Relaxed structures from a DFT study of these cases:
- an O vacancy with added N near the interface of amorphous Al2O3 on β-Ga2O3(-201)
- an O vacancy near the interface of amorphous Al2O3 on β-Ga2O3(-201)

They can include metastable forms and reference structures, such as a clean host or a free molecule. Learned potentials proposed many of the starting structures, and made any amorphous part.

A periodic cell (Al48Ga60NO161, charge +5), relaxed in r2SCAN:
270
Lattice="10.5862 0 0 0.3246 10.5813 0 0 0 25.3893" pbc="T T T"
Ga 5.931 8.57 0.086
Al 3.435 0.528 0.304
Ga 10.008 2.322 0.284
Ga 3.637 6.583 0.301
Ga 1.708 4.255 0.419
O 5.425 6.87 0.746
O 8.37 3.007 0.836
O 3.365 4.818 0.927
O 7.603 8.961 0.98
O 9.681 0.536 1.108
O 0.475 5.586 1.083
O 4.756 9.851 1.148
O 0.975 2.742 1.153
O 6.088 4.091 1.234
O 8.476 6.052 1.189
O 2.139 10.557 1.161
O 2.637 7.723 1.318
O 10.56 8.603 1.313
Ga 7.923 0.02 1.392
O 3.743 1.915 1.369
O 6.604 1.263 1.497
Ga 6.3 5.874 2.136
Ga 1.064 7.201 2.225
Ga 8.615 7.913 2.179
Ga 4.228 3.765 2.261
Ga 2.025 1.688 2.417
Ga 3.219 9.208 2.368
Ga 5.024 0.78 2.535
Ga 7.169 2.865 2.504
Ga 10.827 10.094 2.642
Ga 9.351 5.154 2.669
O 9.027 9.677 3.132
O 4.867 5.299 3.241
O 7.075 7.302 3.165
O 2.689 3.236 3.315
O 7.662 4.578 3.317
O 9.872 6.868 3.308
O 3.292 0.351 3.381
O 5.423 2.549 3.381
O 10.456 3.909 3.442
O 2.022 6.056 3.447
O 1.484 8.898 3.421
O 0.553 1.075 3.452
O 8.317 1.751 3.527
O 4.305 8.112 3.477
O 6.425 10.186 3.557
Ga 1.552 4.415 4.13
Ga 3.714 6.475 4.092
Ga 5.981 8.476 4.134
Ga 9.958 2.277 4.191
Ga 7.691 0.164 4.293
Ga 7.51 4.773 5.246
Ga 3.187 0.521 5.272
Ga 5.324 2.675 5.283
Ga 9.719 6.934 5.266
Ga 1.356 8.99 5.325
O 9.252 5.204 5.629
O 4.907 0.953 5.726
O 7.064 3.062 5.705
O 0.848 7.293 5.728
O 3.062 9.407 5.756
O 4.159 3.879 5.949
O 6.357 5.992 5.915
O 3.608 6.609 5.937
O 8.532 8.146 5.895
O 10.71 10.204 5.925
O 2.007 1.733 5.953
O 9.829 2.417 5.998
O 1.41 4.506 5.955
O 5.822 8.715 5.962
O 7.65 0.303 6.069
Ga 0.455 1.161 7.016
Ga 2.624 3.269 7.008
Ga 10.248 4.165 7.018
Ga 4.81 5.395 6.993
Ga 1.857 6.254 7.02
Ga 6.999 7.512 7.006
Ga 4.055 8.36 7.026
Ga 8.057 2.064 7.082
Ga 9.189 9.628 7.053
Ga 6.209 10.507 7.074
O 9.287 0.802 8.023
O 6.5 1.482 8.032
O 0.871 2.913 8.001
O 8.676 3.623 7.986
O 3.05 5.02 8.001
O 0.279 5.698 7.982
O 5.244 7.118 8.002
O 2.475 7.798 7.983
O 7.427 9.242 8.02
O 4.659 9.915 7.999
O 1.507 0.062 8.179
O 3.693 2.19 8.185
O 5.868 4.319 8.19
O 8.062 6.424 8.166
O 10.244 8.522 8.182
Ga 3.182 0.529 8.793
Ga 5.348 2.671 8.831
Ga 7.529 4.789 8.837
Ga 9.726 6.871 8.819
Ga 1.335 8.982 8.799
Ga 9.162 0.908 9.904
Ga 0.748 3.044 9.879
Ga 2.94 5.14 9.874
Ga 5.133 7.237 9.885
Ga 7.315 9.345 9.902
O 0.281 1.349 10.407
O 2.459 3.453 10.404
O 4.636 5.562 10.439
O 6.836 7.653 10.422
O 9.017 9.791 10.408
O 3.087 0.645 10.631
O 7.985 2.113 10.629
O 10.134 4.239 10.581
O 1.777 6.338 10.634
O 3.958 8.453 10.571
O 1.204 9.105 10.634
O 6.149 10.568 10.601
O 5.254 2.778 10.677
O 7.414 4.89 10.685
O 9.606 6.992 10.659
Ga 1.313 0.276 11.646
Ga 0.182 5.766 11.634
Ga 2.411 7.887 11.618
Ga 4.606 9.971 11.611
Ga 6.444 1.512 11.651
Ga 3.5 2.394 11.673
Ga 8.615 3.651 11.661
Ga 5.657 4.515 11.734
Ga 7.832 6.615 11.746
Ga 10.039 8.737 11.687
O 1.957 1.794 12.639
O 2.853 9.606 12.638
O 10.66 10.288 12.64
O 4.722 1.162 12.704
O 4.077 3.952 12.691
O 6.273 6.043 12.738
O 0.651 7.52 12.741
O 8.488 8.155 12.672
O 9.648 2.575 12.843
O 6.886 3.29 12.771
O 1.193 4.655 12.762
O 9.05 5.379 12.779
O 5.642 8.891 12.818
O 7.476 0.436 12.85
O 3.428 6.868 12.886
Ga 0.773 2.981 13.342
Ga 2.848 5.191 13.268
Ga 9.168 0.894 13.371
Ga 7.322 9.334 13.405
Ga 5.113 7.261 13.471
Al 2.795 9.693 14.402
Al 4.685 1.175 14.496
Al 0.546 7.628 14.541
Al 6.866 3.344 14.562
Al 9.092 5.446 14.598
O 4.446 10.134 14.934
O 1.272 0.181 15.107
O 6.296 1.734 15.062
O 2.696 5.049 15.078
O 10.72 5.969 15.079
O 2.169 8.187 15.103
O 9.048 0.993 15.224
O 0.732 2.842 15.164
O 8.513 3.816 15.196
O 7.247 9.444 15.25
O 3.512 2.299 15.253
O 5.622 4.482 15.298
O 7.984 6.627 15.332
O 5.287 7.341 15.322
O 9.977 8.729 15.337
Al 3.921 3.974 15.752
Al 1.876 1.649 15.915
Al 6.403 6.087 15.974
Al 7.278 0.582 16.136
Al 10.508 10.294 16.135
Al 9.729 2.644 16.177
Al 5.555 9.018 16.155
Al 1.329 5.213 16.315
Al 8.486 8.252 16.382
Al 2.39 8.268 16.896
O 5.683 0.068 17.078
O 0.119 1.312 17.097
O 10.659 4.121 17.15
O 3.966 9.031 17.227
O 8.765 10.09 17.204
O 3.129 4.27 17.31
O 1.567 6.733 17.283
O 6.786 7.991 17.326
O 7.972 2.056 17.359
O 6.924 5.203 17.426
O 1.06 9.377 17.415
O 2.628 1.022 17.451
O 9.378 7.154 17.665
Al 4.107 0.137 17.873
Al 7.182 3.498 18.123
Al 1.13 0.356 18.206
Al 8.242 5.974 18.332
O 5.488 3.145 18.43
Al 0.423 7.373 18.604
Al 8.026 0.555 18.727
Al 4.084 4.179 18.734
Al 10.361 4.118 18.869
O 8.609 4.289 18.936
Al 6.693 8.264 19.091
O 0.267 5.723 19.527
O 4.388 0.532 19.595
O 2.223 7.844 19.567
O 4.991 8.415 19.629
O 4.412 5.634 19.657
O 7.552 6.799 19.724
O 9.428 0.553 19.755
O 6.881 1.422 19.812
O 0.556 2.867 19.821
O 7.673 9.58 19.762
O 1.393 0.104 19.866
O 10.447 8.489 19.882
O 3.562 3.103 20.049
Al 5.289 2.255 20.073
Al 3.754 7.204 20.062
Al 1.399 9.035 20.748
Al 4.426 9.792 20.696
Al 0.175 1.213 20.759
Al 2.017 3.145 20.781
Al 9.277 9.499 20.774
O 6.077 3.892 20.953
Al 6.58 0.276 21.249
Al 0.461 5.846 21.265
Al 5.214 5.418 21.36
Al 8.111 6.508 21.384
O 1.773 4.683 21.707
O 3.005 9.404 21.697
O 9.373 5.24 21.831
O 4.24 6.956 21.78
O 5.756 9.516 21.831
O 10.846 10.199 21.835
O 5.461 1.602 21.866
O 1.632 1.844 21.862
O 8.813 8.019 21.915
O 1.042 7.32 22
O 6.559 6.363 22.146
O 8.352 10.528 22.128
O 9.559 2.178 22.268
Al 5.823 3.176 22.561
Al 5.634 7.888 22.695
Al 9.065 3.755 22.848
O 4.49 4.421 22.813
Al 9.466 0.497 22.996
Al 2.82 4.774 23.159
Al 3.104 9.411 23.44
O 7.356 3.646 23.527
Al 1.696 1.808 23.566
Al 8.682 8.393 23.632
Al 1.046 7.362 23.721
O 2.849 0.524 24.043
O 6.969 8.164 23.968
O 2.141 3.43 24.146
O 4.433 8.416 24.109
O 2.338 6.153 24.24
O 0.195 1.15 24.33
O 9.927 7.08 24.261
O 1.586 8.939 24.26
O 9.543 9.791 24.289
O 6.151 0.362 24.387
O 9.881 4.14 24.439
O 5.462 2.389 24.528
N 5.266 1.086 24.712
Al 6.925 3.347 25.23
Al 9.694 5.694 25.3
Al 0.461 9.921 25.334

A periodic cell (Al48Ga60NO161, charge +5), relaxed in r2SCAN:
270
Lattice="10.5862 0 0 0.3246 10.5813 0 0 0 25.3893" pbc="T T T"
Al 0.471 9.841 0.029
Ga 9.919 2.281 0.285
Ga 3.617 6.635 0.29
Ga 1.699 4.219 0.467
O 8.258 2.972 0.81
O 5.423 6.84 0.817
O 3.355 4.837 0.934
O 7.562 8.899 1.011
O 9.563 0.493 1.09
O 0.925 2.683 1.116
O 0.462 5.532 1.11
O 8.468 6.006 1.207
O 3.786 1.728 1.307
O 6.031 4.1 1.289
Ga 7.789 0.028 1.362
O 2.6 7.713 1.38
O 10.458 8.479 1.357
O 1.814 10.387 1.389
O 6.476 1.282 1.596
Ga 6.327 5.866 2.214
Ga 8.65 7.916 2.212
Ga 1.978 1.576 2.273
Ga 4.212 3.878 2.33
Ga 1.001 7.125 2.256
Ga 7.145 2.88 2.501
Ga 2.93 9.195 2.542
Ga 10.779 10.12 2.648
Ga 4.955 0.941 2.708
Ga 9.323 5.128 2.712
O 8.977 9.677 3.142
O 2.652 3.18 3.196
O 7.073 7.32 3.203
O 7.623 4.586 3.349
O 4.851 5.365 3.303
O 3.248 0.311 3.351
O 9.846 6.819 3.36
O 4.255 8.158 3.44
O 0.53 1.084 3.484
O 8.274 1.767 3.546
O 5.364 2.643 3.454
O 10.438 3.881 3.453
O 2.007 6.005 3.466
O 1.333 8.829 3.529
O 6.359 10.195 3.529
Ga 1.555 4.34 4.135
Ga 3.666 6.522 4.123
Ga 5.942 8.486 4.136
Ga 9.93 2.259 4.221
Ga 7.646 0.165 4.287
Ga 3.132 0.524 5.299
Ga 7.486 4.772 5.293
Ga 9.698 6.911 5.31
Ga 5.299 2.696 5.372
Ga 1.296 8.975 5.428
O 4.872 0.948 5.685
O 7.048 3.059 5.735
O 9.233 5.179 5.651
O 3.032 9.396 5.736
O 0.826 7.261 5.776
O 6.336 5.998 5.942
O 8.52 8.139 5.923
O 1.977 1.747 5.964
O 9.802 2.412 6.028
O 4.119 3.905 5.971
O 1.399 4.486 5.96
O 3.591 6.636 5.961
O 5.8 8.719 5.962
O 10.673 10.216 5.97
O 7.615 0.295 6.066
Ga 2.597 3.281 7.046
Ga 10.231 4.157 7.045
Ga 4.79 5.414 7.031
Ga 6.987 7.517 7.03
Ga 4.035 8.369 7.046
Ga 0.428 1.167 7.054
Ga 8.044 2.062 7.111
Ga 1.839 6.251 7.067
Ga 9.161 9.626 7.086
Ga 6.19 10.507 7.074
O 9.261 0.801 8.047
O 6.463 1.49 8.015
O 0.859 2.911 8.028
O 8.661 3.622 8.012
O 3.038 5.035 8.036
O 0.263 5.685 8.006
O 5.234 7.137 8.023
O 2.454 7.818 7.992
O 7.408 9.25 8.035
O 4.632 9.933 7.986
O 1.5 0.056 8.186
O 3.687 2.187 8.179
O 5.861 4.319 8.194
O 8.062 6.425 8.178
O 10.238 8.516 8.202
Ga 3.167 0.536 8.82
Ga 1.321 8.986 8.844
Ga 5.333 2.677 8.853
Ga 7.519 4.795 8.858
Ga 9.723 6.867 8.859
Ga 9.179 0.911 9.936
Ga 0.768 3.047 9.918
Ga 2.957 5.152 9.933
Ga 5.153 7.254 9.919
Ga 7.331 9.359 9.929
O 0.308 1.341 10.412
O 2.487 3.448 10.407
O 4.669 5.568 10.44
O 6.864 7.662 10.43
O 9.04 9.789 10.42
O 5.835 0.005 10.608
O 8.01 2.131 10.628
O 10.185 4.256 10.63
O 3.975 8.46 10.61
O 3.095 0.652 10.652
O 5.268 2.783 10.685
O 7.446 4.906 10.7
O 1.793 6.359 10.657
O 9.639 6.995 10.693
O 1.226 9.105 10.671
Ga 4.622 9.992 11.641
Ga 1.336 0.288 11.681
Ga 6.464 1.535 11.662
Ga 3.517 2.415 11.71
Ga 8.651 3.664 11.678
Ga 0.24 5.773 11.708
Ga 2.438 7.88 11.679
Ga 10.071 8.74 11.715
Ga 5.682 4.535 11.755
Ga 7.875 6.627 11.765
O 4.734 1.173 12.725
O 1.972 1.814 12.667
O 6.925 3.296 12.745
O 4.113 3.962 12.686
O 6.308 6.069 12.742
O 8.516 8.173 12.688
O 2.874 9.617 12.673
O 10.688 10.294 12.659
O 7.512 0.451 12.835
O 9.702 2.586 12.842
O 1.293 4.681 12.843
O 9.106 5.402 12.799
O 0.679 7.532 12.79
O 5.672 8.909 12.825
O 3.458 6.848 12.936
Ga 9.202 0.913 13.371
Ga 0.808 3.015 13.403
Ga 7.351 9.357 13.408
Ga 2.953 5.162 13.461
Ga 5.141 7.283 13.485
Al 2.818 9.729 14.44
Al 4.7 1.202 14.526
Al 6.903 3.363 14.536
Al 9.155 5.468 14.625
Al 0.584 7.627 14.602
O 6.334 1.748 15.026
O 4.478 10.144 14.951
O 1.314 0.239 15.146
O 8.547 3.844 15.132
O 0.208 5.96 15.124
O 2.198 8.22 15.141
O 9.089 0.978 15.212
O 0.758 2.92 15.232
O 5.675 4.501 15.21
O 3.554 2.307 15.338
O 2.897 5.049 15.264
O 8.028 6.659 15.332
O 5.352 7.368 15.331
O 7.291 9.474 15.252
O 10.012 8.749 15.39
Al 6.437 6.038 15.882
Al 1.899 1.72 15.98
Al 7.326 0.608 16.082
Al 4.08 3.888 16.072
Al 10.555 10.339 16.142
Al 9.692 2.712 16.23
Al 5.591 9.043 16.165
Al 1.382 5.137 16.423
Al 8.49 8.282 16.394
Al 2.406 8.282 16.931
O 5.693 0.129 17.059
O 0.142 1.346 17.132
O 8.06 2.19 17.21
O 10.501 4.169 17.193
O 1.569 6.76 17.34
O 3.995 9.043 17.264
O 8.747 10.184 17.26
O 2.67 4.157 17.416
O 6.917 5.251 17.388
O 6.807 8.121 17.36
O 1.088 9.412 17.434
O 2.66 1.042 17.513
O 5.125 3.481 17.694
O 9.353 7.185 17.676
Al 4.137 0.15 17.874
Al 6.998 3.456 18.097
Al 1.16 0.382 18.222
Al 8.197 5.992 18.312
Al 7.966 0.782 18.649
Al 0.369 7.401 18.6
Al 3.831 4.147 18.687
Al 10.231 4.148 18.912
O 8.479 4.33 19.006
Al 6.651 8.341 19.102
O 6.691 1.959 19.205
O 4.415 0.463 19.65
O 0.193 5.763 19.56
O 2.208 7.925 19.628
O 4.236 5.557 19.66
O 7.518 6.878 19.69
O 4.957 8.359 19.7
O 10.406 8.575 19.842
O 1.298 0.172 19.902
O 9.229 0.664 19.85
O 0.464 2.91 19.884
O 7.45 9.775 19.901
O 3.52 2.987 20.002
Al 3.685 7.162 20.074
Al 5.207 2.162 20.162
Al 9.23 9.554 20.742
Al 4.331 9.72 20.73
Al 0.063 1.265 20.801
Al 1.967 3.122 20.791
Al 1.345 9.077 20.789
O 5.904 3.773 20.931
Al 5.093 5.312 21.321
Al 0.409 5.845 21.293
Al 8.061 6.434 21.314
Al 6.813 10.561 21.525
O 1.734 4.672 21.718
O 5.605 1.489 21.805
O 9.332 5.194 21.85
O 4.153 6.875 21.796
O 8.795 7.944 21.822
O 2.951 9.441 21.812
O 10.794 10.202 21.823
O 1.59 1.857 21.915
O 0.995 7.336 22.009
O 5.588 9.38 21.985
O 6.488 6.243 22.052
O 8.354 10.409 22.217
O 9.513 2.112 22.318
Al 5.765 3.106 22.645
Al 5.56 7.696 22.684
O 4.405 4.375 22.775
Al 9.032 3.71 22.872
Al 9.48 0.419 23.07
Al 2.766 4.752 23.177
O 7.333 3.652 23.513
Al 8.787 8.243 23.544
Al 1.673 1.77 23.62
Al 3.194 9.445 23.571
Al 1.079 7.372 23.728
O 7.048 8.003 23.855
O 2.994 0.617 24.092
N 6.411 0.335 24.169
O 2.165 3.389 24.198
O 9.964 6.963 24.232
O 4.425 8.22 24.215
O 2.315 6.133 24.256
O 1.666 8.924 24.335
O 9.676 9.586 24.251
O 0.188 1.073 24.362
O 5.381 2.511 24.429
O 9.869 4.06 24.467
O 7.473 0.526 24.696
O 5.773 10.434 25.042
Al 4.274 1.337 25.065
Al 6.776 3.347 25.205
Al 9.688 5.624 25.322
Ga 6.111 8.331 25.369

A periodic cell (Al48Ga60NO161, charge +4, net moment 1 μB), relaxed in r2SCAN:
270
Lattice="10.5862 0 0 0.3246 10.5813 0 0 0 25.3893" pbc="T T T"
Al 0.458 9.92 0.021
Al 4.06 0.724 0.055
Ga 5.921 8.5 0.129
Ga 9.972 2.293 0.302
Ga 1.672 4.242 0.44
Ga 3.609 6.542 0.353
Ga 7.762 0.12 0.726
O 8.337 2.999 0.815
O 5.404 6.825 0.75
O 3.338 4.789 0.938
O 7.552 8.993 1.037
O 9.537 0.535 1.093
O 0.946 2.717 1.138
O 0.464 5.584 1.081
O 4.761 9.878 1.069
O 6.07 4.094 1.234
O 8.422 5.957 1.151
O 3.766 1.898 1.316
O 2.588 7.713 1.298
O 10.452 8.545 1.327
O 1.819 10.455 1.323
O 6.548 1.242 1.565
Ga 6.344 5.851 2.144
Ga 2.008 1.617 2.323
Ga 4.229 3.755 2.271
Ga 1.018 7.206 2.257
Ga 8.648 8.079 2.273
Ga 3.144 9.241 2.288
Ga 7.157 2.819 2.482
Ga 5.028 0.755 2.598
Ga 9.311 5.146 2.642
Ga 10.816 10.123 2.639
O 4.859 5.313 3.232
O 7.084 7.313 3.157
O 3.272 0.339 3.337
O 2.664 3.192 3.262
O 7.631 4.561 3.319
O 9.843 6.825 3.31
O 5.395 2.552 3.397
O 10.432 3.918 3.434
O 2.011 6.034 3.437
O 4.277 8.136 3.418
O 1.458 8.848 3.427
O 9.19 9.54 3.405
O 0.549 1.097 3.481
O 8.303 1.778 3.558
O 6.415 10.166 3.604
Ga 1.549 4.381 4.1
Ga 3.695 6.499 4.06
Ga 5.952 8.461 4.118
Ga 7.73 0.139 4.218
Ga 9.948 2.287 4.192
Ga 3.144 0.51 5.238
Ga 7.492 4.754 5.236
Ga 9.695 6.913 5.244
Ga 5.306 2.66 5.286
Ga 1.325 8.97 5.301
O 9.225 5.187 5.648
O 4.86 0.943 5.718
O 7.034 3.059 5.732
O 0.816 7.278 5.737
O 3.031 9.402 5.748
O 1.399 4.488 5.938
O 6.343 5.971 5.921
O 3.593 6.608 5.918
O 8.516 8.098 5.937
O 7.634 0.285 6.032
O 1.993 1.721 5.962
O 9.816 2.409 6.008
O 4.141 3.866 5.953
O 5.794 8.687 5.956
O 10.718 10.187 5.97
Ga 0.442 1.145 7.016
Ga 2.606 3.258 7
Ga 10.226 4.148 7.013
Ga 4.793 5.385 6.98
Ga 1.837 6.242 7.002
Ga 6.983 7.49 7.004
Ga 4.036 8.352 7.008
Ga 9.168 9.613 7.027
Ga 6.198 10.488 7.03
Ga 8.042 2.036 7.061
O 9.265 0.789 8.024
O 6.479 1.459 8.021
O 0.859 2.905 8.004
O 8.661 3.594 8
O 3.032 5.016 7.995
O 0.266 5.678 7.987
O 5.222 7.105 8.001
O 2.458 7.786 7.979
O 7.405 9.232 8.013
O 4.65 9.902 7.992
O 1.492 0.062 8.204
O 3.672 2.188 8.197
O 5.842 4.313 8.204
O 8.034 6.41 8.192
O 10.215 8.519 8.201
Ga 3.178 0.515 8.785
Ga 5.337 2.654 8.822
Ga 7.513 4.765 8.834
Ga 9.709 6.859 8.81
Ga 1.315 8.973 8.787
Ga 9.146 0.903 9.894
Ga 0.737 3.037 9.874
Ga 2.929 5.135 9.864
Ga 5.123 7.229 9.876
Ga 7.301 9.343 9.885
O 0.261 1.349 10.418
O 2.444 3.453 10.414
O 4.619 5.561 10.45
O 6.818 7.656 10.432
O 8.995 9.792 10.422
O 3.08 0.638 10.631
O 7.975 2.106 10.64
O 10.127 4.231 10.593
O 1.771 6.328 10.645
O 3.951 8.443 10.579
O 1.194 9.096 10.633
O 6.14 10.56 10.611
O 5.245 2.77 10.677
O 7.403 4.881 10.69
O 9.596 6.983 10.661
Ga 1.303 0.27 11.638
Ga 10.76 5.759 11.635
Ga 2.403 7.881 11.618
Ga 4.597 9.964 11.611
Ga 6.434 1.506 11.654
Ga 3.491 2.388 11.669
Ga 8.606 3.644 11.664
Ga 5.648 4.51 11.732
Ga 7.824 6.612 11.74
Ga 10.029 8.732 11.68
O 1.949 1.787 12.642
O 2.844 9.603 12.641
O 10.654 10.28 12.645
O 4.714 1.162 12.713
O 4.07 3.945 12.698
O 6.266 6.038 12.742
O 0.644 7.517 12.746
O 8.482 8.149 12.678
O 6.877 3.288 12.779
O 1.181 4.653 12.779
O 9.043 5.378 12.785
O 5.63 8.889 12.831
O 7.464 0.436 12.864
O 9.638 2.574 12.854
O 3.418 6.865 12.9
Ga 0.766 2.973 13.35
Ga 2.842 5.185 13.272
Ga 9.162 0.888 13.371
Ga 7.315 9.33 13.405
Ga 5.107 7.255 13.477
Al 2.791 9.698 14.403
Al 4.678 1.179 14.503
Al 0.544 7.631 14.543
Al 6.863 3.348 14.569
Al 9.092 5.45 14.601
O 4.44 10.137 14.94
O 1.268 0.18 15.119
O 6.291 1.739 15.073
O 2.694 5.047 15.088
O 10.718 5.975 15.092
O 2.164 8.193 15.109
O 9.046 0.993 15.227
O 0.724 2.839 15.174
O 8.512 3.822 15.201
O 3.506 2.298 15.274
O 5.622 4.485 15.313
O 7.987 6.631 15.342
O 5.29 7.341 15.331
O 9.978 8.732 15.345
O 7.245 9.446 15.255
Al 3.92 3.975 15.767
Al 1.864 1.647 15.94
Al 6.408 6.089 15.988
Al 7.276 0.582 16.138
Al 10.511 10.299 16.14
Al 9.72 2.646 16.19
Al 5.553 9.023 16.162
Al 1.33 5.221 16.328
Al 8.488 8.255 16.389
Al 2.389 8.28 16.901
O 5.678 0.072 17.082
O 0.122 1.315 17.104
O 10.67 4.125 17.168
O 3.966 9.033 17.233
O 8.768 10.099 17.205
O 3.136 4.281 17.325
O 1.576 6.743 17.294
O 6.79 7.997 17.334
O 7.994 2.075 17.356
O 6.942 5.207 17.437
O 1.054 9.379 17.434
O 2.617 1.013 17.474
O 9.387 7.166 17.678
Al 4.105 0.139 17.893
Al 7.197 3.502 18.146
Al 1.109 0.359 18.244
Al 8.256 5.982 18.347
O 5.496 3.162 18.438
Al 0.437 7.391 18.617
Al 8.056 0.564 18.731
Al 4.091 4.193 18.752
Al 10.383 4.127 18.892
O 8.628 4.299 18.954
Al 6.705 8.284 19.099
O 0.291 5.737 19.537
O 4.403 0.551 19.609
O 2.243 7.866 19.589
O 5.004 8.454 19.632
O 9.48 0.565 19.731
O 4.426 5.657 19.657
O 7.561 6.813 19.733
O 7.702 9.596 19.75
O 6.91 1.447 19.798
O 1.423 0.111 19.899
O 0.581 2.878 19.851
O 10.469 8.497 19.902
Al 5.309 2.278 20.085
O 3.572 3.119 20.066
Al 3.78 7.23 20.061
Al 4.433 9.824 20.729
Al 0.195 1.225 20.795
Al 2.037 3.15 20.824
Al 1.423 9.041 20.793
Al 9.298 9.508 20.782
O 6.081 3.919 20.96
Al 6.604 0.301 21.248
Al 0.483 5.87 21.277
Al 5.224 5.446 21.375
Al 8.121 6.516 21.394
O 1.783 4.699 21.728
O 9.399 5.259 21.825
O 4.264 6.995 21.772
O 3.024 9.442 21.757
O 5.789 9.543 21.831
O 5.494 1.629 21.851
O 1.657 1.851 21.917
O 8.822 8.028 21.923
O 10.86 10.205 21.855
O 1.061 7.346 22.018
O 8.395 10.544 22.084
O 6.571 6.394 22.161
O 9.579 2.186 22.262
Al 5.835 3.203 22.585
Al 5.646 7.925 22.705
Al 9.098 3.773 22.849
O 4.492 4.46 22.811
Al 9.475 0.508 23.011
Al 2.824 4.785 23.185
O 7.396 3.756 23.498
Al 3.118 9.446 23.515
Al 1.724 1.804 23.634
Al 8.697 8.371 23.645
Al 1.062 7.38 23.745
O 6.98 8.206 23.99
O 2.929 0.561 24.131
O 4.465 8.445 24.104
O 2.157 3.441 24.168
O 2.352 6.172 24.246
O 0.196 1.136 24.34
O 9.933 7.075 24.257
O 1.576 8.968 24.284
O 9.512 9.797 24.323
O 6.935 0.735 24.438
O 5.53 2.48 24.427
O 9.909 4.138 24.438
N 5.7 1.108 24.527
Al 6.936 3.45 25.198
Al 9.682 5.688 25.306
